Relaxed structures from a DFT study of CH3CHOH adsorbed on Rh(111) precovered with 1.9 (EtCp) per nm²

They can include metastable forms and reference structures, such as a clean host or a free molecule. Learned potentials proposed many of the starting structures, and made any amorphous part.

A slab (C23H32ORh100), relaxed in rev-vdW-DF2 with the first 50 atoms held:
156
Lattice="13.4753 0 0 -6.7377 11.67 0 0 0 25" pbc="T T F"
Rh 0 1.556 6
Rh 2.695 1.556 6
Rh 5.39 1.556 6
Rh 8.085 1.556 6
Rh 10.78 1.556 6
Rh -1.347 3.89 6
Rh 1.348 3.89 6
Rh 4.043 3.89 6
Rh 6.738 3.89 6
Rh 9.433 3.89 6
Rh -2.695 6.224 6
Rh 0 6.224 6
Rh 2.695 6.224 6
Rh 5.39 6.224 6
Rh 8.085 6.224 6
Rh -4.043 8.558 6
Rh -1.347 8.558 6
Rh 1.348 8.558 6
Rh 4.043 8.558 6
Rh 6.738 8.558 6
Rh -5.39 10.892 6
Rh -2.695 10.892 6
Rh 0 10.892 6
Rh 2.695 10.892 6
Rh 5.39 10.892 6
Rh 1.348 0.778 8.2
Rh 4.043 0.778 8.2
Rh 6.738 0.778 8.2
Rh 9.433 0.778 8.2
Rh 12.128 0.778 8.2
Rh 0 3.112 8.2
Rh 2.695 3.112 8.2
Rh 5.39 3.112 8.2
Rh 8.085 3.112 8.2
Rh 10.78 3.112 8.2
Rh -1.347 5.446 8.2
Rh 1.348 5.446 8.2
Rh 4.043 5.446 8.2
Rh 6.738 5.446 8.2
Rh 9.433 5.446 8.2
Rh -2.695 7.78 8.2
Rh 0 7.78 8.2
Rh 2.695 7.78 8.2
Rh 5.39 7.78 8.2
Rh 8.085 7.78 8.2
Rh -4.043 10.114 8.2
Rh -1.347 10.114 8.2
Rh 1.348 10.114 8.2
Rh 4.043 10.114 8.2
Rh 6.738 10.114 8.2
Rh 10.781 0.003 10.346
Rh -1.354 11.668 10.338
Rh -0.004 0.011 10.378
Rh 2.686 0.014 10.363
Rh 8.088 0.008 10.361
Rh -1.333 2.328 10.38
Rh 1.346 2.334 10.377
Rh 4.032 2.34 10.376
Rh 6.744 2.334 10.357
Rh 9.426 2.341 10.368
Rh -2.687 4.682 10.372
Rh 0.011 4.662 10.359
Rh 2.692 4.67 10.383
Rh 5.398 4.668 10.395
Rh 8.084 4.678 10.369
Rh -4.042 7.002 10.373
Rh -1.356 6.99 10.377
Rh 1.367 6.989 10.37
Rh 4.046 7.001 10.378
Rh 6.741 6.997 10.383
Rh -5.388 9.336 10.382
Rh -2.712 9.329 10.366
Rh 0.004 9.329 10.357
Rh 2.714 9.328 10.376
Rh 5.381 9.326 10.388
Rh 5.383 1.532 12.499
Rh 10.759 1.546 12.521
Rh -1.361 3.903 12.504
Rh 4.054 3.873 12.496
Rh 9.452 3.877 12.491
Rh 0.004 6.218 12.505
Rh -1.32 8.588 12.502
Rh 1.321 8.58 12.501
Rh 6.729 8.599 12.506
Rh -5.399 10.889 12.506
Rh -2.679 10.9 12.501
Rh -0.002 10.894 12.506
Rh 2.685 10.924 12.517
Rh 5.365 10.91 12.525
Rh 1.336 3.888 12.609
Rh 6.734 3.876 12.561
Rh 5.399 6.247 12.583
Rh 8.094 6.221 12.609
Rh 2.702 1.54 12.687
Rh 8.058 1.57 12.696
Rh -2.672 6.232 12.734
Rh 2.684 6.228 12.678
Rh -4.042 8.584 12.692
Rh -0.036 1.563 12.761
Rh 4.022 8.596 12.773
C 1.421 3.285 14.638
H 8.077 3.933 14.634
C 3.665 5.86 14.649
C 4.973 6.532 14.627
C 8.592 6.535 14.645
C 2.096 1.008 14.718
C 7.709 1.991 14.699
C 2.582 2.361 14.679
C 9.964 5.982 14.727
C 2.625 6.848 14.724
C 8.753 8.007 14.686
C -3.321 8.323 14.72
C 0.62 1.055 14.772
C 0.21 2.436 14.783
O 7.279 3.383 14.821
C -2.55 7.055 14.767
C 4.686 7.981 14.752
C 3.261 8.186 14.828
H -1.404 3.843 14.892
H 3.487 11.048 14.892
H 5.677 1.26 14.96
H 10.973 1.567 14.965
H 3.562 4.831 14.99
H 2.666 0.16 15.102
H 3.562 2.657 15.06
H 10.163 4.992 15.146
H 7.967 8.67 15.055
H -2.903 9.252 15.117
H 0.032 0.234 15.185
H 8.702 1.898 15.166
H 1.456 4.213 15.223
H -0.682 6.079 15.19
H 5.806 6.085 15.178
H 7.798 6.076 15.245
H 1.637 6.669 15.156
H -0.602 7.846 15.182
H 5.418 8.681 15.162
H 1.559 9.444 15.171
H 6.951 0.088 15.369
C 6.679 1.153 15.419
C -0.982 3.015 15.505
C -1.227 6.99 15.494
C 2.542 9.24 15.638
C 11.394 2.038 15.875
C 3.288 10.545 15.857
H 10.575 2.551 16.404
H -0.594 3.503 16.423
H 4.259 10.382 16.352
H 11.765 1.234 16.529
H 6.602 1.46 16.48
H 2.699 11.233 16.483
H 2.321 8.775 16.62
C -1.415 7.004 17.019
H -1.949 7.91 17.343
H -1.997 6.131 17.353
H -0.441 6.983 17.531

A slab (C23H32ORh100), relaxed in rev-vdW-DF2 with the first 50 atoms held:
156
Lattice="13.4753 0 0 -6.7377 11.67 0 0 0 25" pbc="T T F"
Rh 0 1.556 6
Rh 2.695 1.556 6
Rh 5.39 1.556 6
Rh 8.085 1.556 6
Rh 10.78 1.556 6
Rh -1.347 3.89 6
Rh 1.348 3.89 6
Rh 4.043 3.89 6
Rh 6.738 3.89 6
Rh 9.433 3.89 6
Rh -2.695 6.224 6
Rh 0 6.224 6
Rh 2.695 6.224 6
Rh 5.39 6.224 6
Rh 8.085 6.224 6
Rh -4.043 8.558 6
Rh -1.347 8.558 6
Rh 1.348 8.558 6
Rh 4.043 8.558 6
Rh 6.738 8.558 6
Rh -5.39 10.892 6
Rh -2.695 10.892 6
Rh 0 10.892 6
Rh 2.695 10.892 6
Rh 5.39 10.892 6
Rh 1.348 0.778 8.2
Rh 4.043 0.778 8.2
Rh 6.738 0.778 8.2
Rh 9.433 0.778 8.2
Rh 12.128 0.778 8.2
Rh 0 3.112 8.2
Rh 2.695 3.112 8.2
Rh 5.39 3.112 8.2
Rh 8.085 3.112 8.2
Rh 10.78 3.112 8.2
Rh -1.347 5.446 8.2
Rh 1.348 5.446 8.2
Rh 4.043 5.446 8.2
Rh 6.738 5.446 8.2
Rh 9.433 5.446 8.2
Rh -2.695 7.78 8.2
Rh 0 7.78 8.2
Rh 2.695 7.78 8.2
Rh 5.39 7.78 8.2
Rh 8.085 7.78 8.2
Rh -4.043 10.114 8.2
Rh -1.347 10.114 8.2
Rh 1.348 10.114 8.2
Rh 4.043 10.114 8.2
Rh 6.738 10.114 8.2
Rh 10.779 -0.001 10.345
Rh 8.085 4.675 10.34
Rh 0.005 0.008 10.378
Rh 2.701 0.002 10.376
Rh 5.381 0 10.37
Rh 8.074 0.005 10.371
Rh -1.332 2.322 10.375
Rh 1.351 2.333 10.376
Rh 4.045 2.332 10.393
Rh 6.738 2.334 10.362
Rh 9.422 2.328 10.365
Rh -2.689 4.667 10.361
Rh 0.018 4.658 10.37
Rh 2.688 4.669 10.392
Rh 5.379 4.679 10.384
Rh -4.047 7.021 10.373
Rh -1.344 7.014 10.378
Rh 1.356 6.994 10.357
Rh 4.041 7 10.374
Rh 6.72 6.998 10.369
Rh -5.386 9.332 10.38
Rh -2.694 9.335 10.371
Rh -0.005 9.325 10.376
Rh 2.705 9.33 10.375
Rh 5.378 9.328 10.375
Rh 10.749 1.548 12.516
Rh -1.38 3.903 12.502
Rh 4.068 3.886 12.504
Rh 6.758 3.914 12.51
Rh 9.422 3.884 12.516
Rh -2.71 6.182 12.506
Rh 0.007 6.222 12.505
Rh 8.083 6.205 12.515
Rh 1.337 8.565 12.505
Rh 6.749 8.561 12.503
Rh -5.424 10.874 12.499
Rh 0.024 10.878 12.494
Rh 2.7 10.912 12.52
Rh 5.365 10.909 12.512
Rh 2.691 1.548 12.581
Rh 5.407 1.552 12.56
Rh 2.687 6.236 12.6
Rh -2.687 10.884 12.582
Rh -0.032 1.544 12.73
Rh 8.062 1.552 12.7
Rh 1.335 3.894 12.703
Rh 5.4 6.231 12.727
Rh -4.052 8.544 12.71
Rh -1.333 8.531 12.716
Rh 4.037 8.595 12.721
C 2.231 1.79 14.625
C 3.164 6.521 14.64
C -2.654 10.35 14.626
C 0.868 1.222 14.704
C 7.469 1.435 14.685
H 5.904 2.655 14.743
C 2.058 3.255 14.682
C 0.655 3.562 14.738
C 4.548 5.988 14.714
C 5.471 7.089 14.746
C 3.303 7.99 14.703
C -3.412 8.102 14.738
C -1.486 9.449 14.698
C -3.844 9.473 14.696
O 6.021 1.675 14.774
C -0.102 2.286 14.78
C -1.927 8.078 14.768
C 4.695 8.355 14.775
H 7.574 0.377 14.98
H 0.677 0.218 15.091
H 2.843 3.907 15.06
H 4.776 5.002 15.122
H 2.496 8.634 15.065
H -4.807 9.82 15.075
H -0.518 9.787 15.078
H 6.209 9.833 15.131
H 3.054 1.33 15.181
H 11.397 3.004 15.193
H 0.242 4.48 15.162
H -1.566 6.003 15.165
H 2.358 6.04 15.207
H -0.117 7.022 15.226
H 6.481 7.027 15.158
H -4 7.281 15.155
H -2.624 11.298 15.174
H 11.562 1.245 15.267
H 8.119 3.407 15.329
H 4.552 10.432 15.278
C 12.067 2.192 15.528
C -1.186 6.986 15.501
C 5.203 9.572 15.51
H 9.273 2.095 15.643
C 8.205 2.351 15.637
H 7.809 2.242 16.665
C -1.197 2.276 17.048
C -1.343 7.114 17.024
C 5.257 9.345 17.028
H -0.713 3.224 17.33
H -2.402 7.061 17.319
H 5.931 8.513 17.284
H -0.557 1.454 17.402
H -0.941 8.073 17.383
H 4.259 9.104 17.425
H -0.807 6.303 17.541
H 5.621 10.247 17.544
H 11.317 2.215 17.579

A slab (C23H32ORh100), relaxed in rev-vdW-DF2 with the first 50 atoms held:
156
Lattice="13.4753 0 0 -6.7377 11.67 0 0 0 25" pbc="T T F"
Rh 0 1.556 6
Rh 2.695 1.556 6
Rh 5.39 1.556 6
Rh 8.085 1.556 6
Rh 10.78 1.556 6
Rh -1.347 3.89 6
Rh 1.348 3.89 6
Rh 4.043 3.89 6
Rh 6.738 3.89 6
Rh 9.433 3.89 6
Rh -2.695 6.224 6
Rh 0 6.224 6
Rh 2.695 6.224 6
Rh 5.39 6.224 6
Rh 8.085 6.224 6
Rh -4.043 8.558 6
Rh -1.347 8.558 6
Rh 1.348 8.558 6
Rh 4.043 8.558 6
Rh 6.738 8.558 6
Rh -5.39 10.892 6
Rh -2.695 10.892 6
Rh 0 10.892 6
Rh 2.695 10.892 6
Rh 5.39 10.892 6
Rh 1.348 0.778 8.2
Rh 4.043 0.778 8.2
Rh 6.738 0.778 8.2
Rh 9.433 0.778 8.2
Rh 12.128 0.778 8.2
Rh 0 3.112 8.2
Rh 2.695 3.112 8.2
Rh 5.39 3.112 8.2
Rh 8.085 3.112 8.2
Rh 10.78 3.112 8.2
Rh -1.347 5.446 8.2
Rh 1.348 5.446 8.2
Rh 4.043 5.446 8.2
Rh 6.738 5.446 8.2
Rh 9.433 5.446 8.2
Rh -2.695 7.78 8.2
Rh 0 7.78 8.2
Rh 2.695 7.78 8.2
Rh 5.39 7.78 8.2
Rh 8.085 7.78 8.2
Rh -4.043 10.114 8.2
Rh -1.347 10.114 8.2
Rh 1.348 10.114 8.2
Rh 4.043 10.114 8.2
Rh 6.738 10.114 8.2
Rh 12.126 2.331 10.345
Rh -2.689 4.679 10.345
Rh 5.379 -0.001 10.358
Rh 8.085 0.003 10.372
Rh 1.349 2.341 10.371
Rh 4.04 2.349 10.363
Rh 6.738 2.328 10.352
Rh 9.421 2.325 10.362
Rh 0.024 4.66 10.376
Rh 2.699 4.67 10.378
Rh 5.392 4.666 10.4
Rh 8.08 4.676 10.363
Rh -4.044 7.029 10.381
Rh -1.341 7.012 10.365
Rh 1.361 6.998 10.359
Rh 4.037 7.012 10.398
Rh 6.727 7.013 10.37
Rh -5.384 9.326 10.395
Rh -2.697 9.338 10.374
Rh 0.003 9.335 10.362
Rh 2.707 9.33 10.37
Rh 5.392 9.335 10.38
Rh -4.037 11.662 10.382
Rh 4.056 11.659 10.368
Rh 6.735 11.658 10.381
Rh 2.684 1.546 12.503
Rh -0.028 1.569 12.516
Rh 5.386 1.555 12.484
Rh 10.773 1.576 12.512
Rh -1.364 3.878 12.514
Rh 9.456 3.905 12.501
Rh -2.696 6.196 12.505
Rh -0.017 6.229 12.502
Rh 5.402 6.222 12.503
Rh 8.084 6.227 12.525
Rh 1.338 8.55 12.503
Rh -5.391 10.92 12.505
Rh 0.025 10.924 12.504
Rh 2.666 10.933 12.502
Rh 6.747 3.887 12.558
Rh 2.662 6.219 12.623
Rh 6.726 8.541 12.607
Rh -1.324 8.552 12.577
Rh 8.077 1.597 12.7
Rh 1.313 3.877 12.75
Rh 4.043 3.883 12.671
Rh 4.005 8.575 12.721
Rh -2.68 10.911 12.679
Rh 5.389 10.921 12.694
Rh -4.024 8.546 12.792
C 2.679 5.571 14.646
C 6.172 8.826 14.635
C -1.679 8.88 14.617
C -1.84 10.349 14.642
C 7.686 2.079 14.679
C 2.018 3.297 14.743
C 3.493 3.34 14.7
C 3.892 4.721 14.672
C 4.787 8.322 14.714
C 6.066 10.301 14.683
C -3.241 10.662 14.736
C 4.678 10.667 14.723
O 7.169 3.452 14.757
H 7.951 4.053 14.761
C 1.516 4.648 14.782
C -3.037 8.3 14.792
C -3.98 9.386 14.809
C 3.862 9.427 14.762
H -1.191 3.655 14.896
H -2.702 6.177 14.882
H 6.818 1.466 14.979
H 4.863 5.069 15.033
H -0.16 5.97 15.008
H 8.255 6.45 14.999
H 6.872 10.943 15.046
H -1.038 11.013 14.977
H 1.476 2.434 15.136
H 4.115 2.529 15.084
H 4.572 7.338 15.133
H 1.926 10.273 15.142
H 4.308 11.612 15.125
H 2.658 6.49 15.245
H 6.937 8.302 15.213
H -0.838 8.427 15.158
H 1.951 8.514 15.162
H -3.645 11.589 15.15
H 9.724 2.485 15.323
H -4.955 9.332 15.287
C 0.299 5.113 15.547
C -3.171 6.975 15.503
C 2.528 9.405 15.47
C 8.839 1.909 15.645
H 9.128 0.849 15.692
C -0.76 4.058 15.836
C 8.901 6.542 15.896
H -0.345 3.208 16.399
H -1.586 4.484 16.425
H 8.927 5.563 16.402
H -2.539 7.036 16.412
H 0.669 5.53 16.506
H 8.428 7.258 16.587
H 8.548 2.235 16.662
C 2.694 9.425 16.996
H 3.249 8.54 17.344
H 3.249 10.319 17.323
H 1.713 9.433 17.495

A slab (C23H32ORh100), relaxed in rev-vdW-DF2 with the first 50 atoms held:
156
Lattice="13.4753 0 0 -6.7377 11.67 0 0 0 25" pbc="T T F"
Rh 0 1.556 6
Rh 2.695 1.556 6
Rh 5.39 1.556 6
Rh 8.085 1.556 6
Rh 10.78 1.556 6
Rh -1.347 3.89 6
Rh 1.348 3.89 6
Rh 4.043 3.89 6
Rh 6.738 3.89 6
Rh 9.433 3.89 6
Rh -2.695 6.224 6
Rh 0 6.224 6
Rh 2.695 6.224 6
Rh 5.39 6.224 6
Rh 8.085 6.224 6
Rh -4.043 8.558 6
Rh -1.347 8.558 6
Rh 1.348 8.558 6
Rh 4.043 8.558 6
Rh 6.738 8.558 6
Rh -5.39 10.892 6
Rh -2.695 10.892 6
Rh 0 10.892 6
Rh 2.695 10.892 6
Rh 5.39 10.892 6
Rh 1.348 0.778 8.2
Rh 4.043 0.778 8.2
Rh 6.738 0.778 8.2
Rh 9.433 0.778 8.2
Rh 12.128 0.778 8.2
Rh 0 3.112 8.2
Rh 2.695 3.112 8.2
Rh 5.39 3.112 8.2
Rh 8.085 3.112 8.2
Rh 10.78 3.112 8.2
Rh -1.347 5.446 8.2
Rh 1.348 5.446 8.2
Rh 4.043 5.446 8.2
Rh 6.738 5.446 8.2
Rh 9.433 5.446 8.2
Rh -2.695 7.78 8.2
Rh 0 7.78 8.2
Rh 2.695 7.78 8.2
Rh 5.39 7.78 8.2
Rh 8.085 7.78 8.2
Rh -4.043 10.114 8.2
Rh -1.347 10.114 8.2
Rh 1.348 10.114 8.2
Rh 4.043 10.114 8.2
Rh 6.738 10.114 8.2
Rh -2.679 4.664 10.349
Rh -4.042 7.007 10.341
Rh 2.69 0.003 10.372
Rh 13.466 0.008 10.388
Rh -1.333 2.322 10.372
Rh 1.346 2.336 10.376
Rh 4.038 2.328 10.364
Rh 6.742 2.32 10.358
Rh 9.428 2.319 10.37
Rh 0.018 4.671 10.372
Rh 2.682 4.669 10.376
Rh 5.401 4.666 10.384
Rh 8.083 4.665 10.353
Rh -1.344 7.02 10.377
Rh 1.348 7.017 10.358
Rh 4.04 7.019 10.372
Rh 6.734 7.025 10.371
Rh -2.681 9.334 10.369
Rh 0.002 9.341 10.378
Rh 2.694 9.334 10.396
Rh 5.389 9.339 10.375
Rh 8.073 9.341 10.377
Rh -1.331 11.66 10.364
Rh 1.341 11.666 10.398
Rh 4.041 11.658 10.364
Rh 5.378 1.557 12.499
Rh 10.776 1.56 12.514
Rh -1.372 3.907 12.505
Rh 4.063 3.908 12.505
Rh 9.461 3.912 12.501
Rh -2.711 6.214 12.517
Rh -0.006 6.212 12.507
Rh 2.679 6.235 12.512
Rh 5.383 6.206 12.498
Rh 8.102 6.222 12.506
Rh -4.051 8.531 12.504
Rh -5.367 10.877 12.499
Rh -2.713 10.91 12.5
Rh 2.688 10.941 12.507
Rh 2.713 1.57 12.607
Rh 6.736 3.89 12.563
Rh 1.331 8.546 12.596
Rh 5.385 10.901 12.599
Rh -0.001 1.563 12.701
Rh 8.089 1.613 12.693
Rh 1.36 3.916 12.73
Rh -1.383 8.538 12.715
Rh 6.75 8.541 12.728
Rh 4.029 8.554 12.701
Rh -0.012 10.905 12.71
C 2.243 1.908 14.641
C 0.823 8.809 14.634
C 5.415 10.338 14.635
C 0.908 1.28 14.69
C 7.818 2.123 14.687
C -0.098 2.306 14.735
C 2.019 3.376 14.747
H 7.994 4.104 14.727
C 4.639 8.096 14.733
C -0.528 8.214 14.701
C 6.579 9.423 14.711
C 4.222 9.47 14.688
C 0.615 10.276 14.696
C -0.797 10.546 14.73
O 7.24 3.467 14.775
C 0.597 3.608 14.752
C 6.123 8.056 14.774
C -1.524 9.254 14.767
H 4.022 4.151 14.958
H 0.768 0.267 15.062
H 7.006 1.473 15.051
H -1.103 2.179 15.143
H -0.699 7.199 15.071
H 4.041 7.28 15.148
H 7.549 9.736 15.106
H 3.267 9.834 15.065
H -3.533 9.907 15.133
H 1.369 10.957 15.093
H -1.242 11.456 15.141
H 3.072 1.452 15.197
H 9.822 2.747 15.231
H 0.129 4.51 15.155
H 6.413 5.979 15.213
H 7.902 6.939 15.231
H -3.304 8.154 15.237
H 1.635 8.343 15.205
H 5.412 11.276 15.203
H 2.732 5.329 15.256
C 3.021 4.276 15.425
H 9.487 1.03 15.526
C 6.836 6.953 15.518
C -2.841 9.123 15.493
C 9.047 2.038 15.571
H 8.791 2.267 16.623
C 3.127 3.99 16.93
C 6.701 7.121 17.039
C -2.666 9.237 17.015
H 3.455 2.957 17.118
H 5.644 7.125 17.346
H -2.227 10.207 17.294
H 2.155 4.133 17.427
H 3.858 4.665 17.401
H 7.151 8.069 17.373
H -2.002 8.446 17.396
H -3.635 9.143 17.527
H 7.204 6.297 17.567
